Compound	Symmetry	Functional	ΔE_f [eV/atom]
tetragonal Li2HgPbTe4	I-42m	HSE06	-0.52